First-principles data

r²SCAN+rVV10 gives the reaction Ru(acac)2(CO)2 → C12H13O6Ru* + H* (by C-H scission, with the H going to the surface's N; Ru(acac)2(CO)2 = bis(acetylacetonato)dicarbonylruthenium) at a full inhibitor layer of aniline (bound by aniline → C6H6N* + ½ H2; 4.5 per nm²), less one molecule per cell, on clean TiN(100) (1.78 nm² cell) (remark: an unconfirmed saddle) a Bader charge on the reacting Ti atom in the transition state of 1.90 e, a Bader charge on the reacting N atom in the transition state of -1.71 e, a Bader charge on the reacting C atom in the transition state of -0.42 e and a Bader charge on the reacting H atom in the transition state of 0.36 e.
r²SCAN+rVV10 predicts that the reaction Hf(NMe2)4 → Hf(NMe2)3* + NMe2* (Hf(NMe2)4 = tetrakis(dimethylamido)hafnium) on clean TiC(100) (1.21 nm² cell) (remark: crowded by its periodic images) has a Bader charge on the reacting Ti atom in the transition state of 1.83 e, a Bader charge on the reacting C atom in the transition state of -2.00 e, a Bader charge on the reacting Hf atom in the transition state of 2.29 e and a Bader charge on the reacting N atom in the transition state of -1.03 e.